KAlF4, (100) film, about 7 Å thick (on the ordered crystal's own axes), with Br for the outermost F; PBE+D4; ionization potential (IP): 7.02 eV